DFT results

With DFT-PBEsol, we obtain for tetragonal CsFe2P4 (cesium iron phosphide) (I4/mmm) a cell volume per atom of 17.5 Å^3/atom.
With DFT-HSE06, we obtain for orthorhombic BaGeSi (Pnma) a calculated electronic band gap of 1.18 eV.
With DFT-r2SCAN, we obtain for rhombohedral K2Li2Ti3Te6 (potassium lithium titanium telluride) (R-3m) a cell volume per atom of 28.0 Å^3/atom.
Calculations on AuTaO4 (Cmmm) with DFT-r2SCAN yield a ρ of 8.73 g/cc, an energy above the convex hull of competing phases of 129 meV per atom and an atomization energy per atom of 5.52 eV/atom.
With DFT-r2SCAN, we obtain for tetragonal YAuF6 (yttrium gold fluoride) (P42/m) an E_form of -2.77 eV/atom.
With DFT-r2SCAN, we obtain for trigonal Fe-Co-Ir-Pt compound Fe6CoIrPt(01-13) (P-3m1) a surface energy γ of 2.53 J m-2.
Calculations on monoclinic Li2Si2O5·10H2O (C2) with r2SCAN+rVV10 yield a G-modulus of 22 GPa and a Young's modulus of elasticity of 54 GPa.
With r2SCAN+DMFT at 600 K with a fixed double counting, paramagnetic, we obtain for cubic Ni-Pd-Cu compound NiPd4Cu3 (Im-3m) (double counting: fixed, bands: r2scan, kelvin: 600) a DMFT-calculated electronic gap of the paramagnet of 0.0 eV, a largest PM-state long-lived site magnetic moment along one axis calculated with DMFT of 0.53 μ_B and a max. local √⟨m_z²⟩ (DMFT) of 1.04 μ_B.
With r2SCAN+U, we obtain for orthorhombic Fe3GaO4F4 (Pmc21) an E_form of -2.18 eV/atom.
Calculations on SrCu2Sn2Bi4 (P2/m) with DFT-r2SCAN yield a net magnetization of 0.00 μB per atom.
Calculations on NiTiC12F6 (P-3) with r2SCAN+rVV10 (remark: the magnetic order is undecided) yield a net magnetization of 0.10 μB per atom.
Calculations on triclinic Ta7C (tantalum carbide) (P-1) with DFT-r2SCAN yield a net magnetization of 0.00 μB per atom.
With the RPA on two polymorphs, we obtain for forsterite (Mg2SiO4) (Pnma) a random-phase approximation (RPA) correction to the energy with respect to the initial structure of 0.0 meV per atom and an E_RPA − E_RPA(start) of 0.0 meV per atom.
Calculations on monoclinic CaPb2IrO6 (calcium lead iridium oxide) (P21/c) with DFT-r2SCAN yield an E_form of -1.52 eV/atom.
With DFT-r2SCAN, we obtain for the (101) surface of La2O3 (Pnma) a surface energy γ of 0.93 J m-2.
With PBEsol+DMFT at 600 K with a fixed double counting, we obtain for LaPd5 (P6/mmm) (double counting: fixed, bands: pbesol, kelvin: 600) a relative DMFT spectral weight of the magnetic ions at the poorer gap edge (taken as 0 for no gap or a gap set by a wide band) of 0.00 %.